Calculated properties

When a neutral P monovacancy (site 6 of 7) in ordered GaP0.875As0.125 (space group #156) (48-atom cell) is calculated with sX-LDA (remark: doubtful), the calculated widest band gap in the vicinity of the Fermi level is 0.320 eV.

When the (11-20) GeSi8C surface (space group #160) (3.7 Å film) is calculated with DFT-r2SCAN (remark: doubtful: it includes the strain energy of another functional's geometry), the E_surf is 0.9 J m⁻².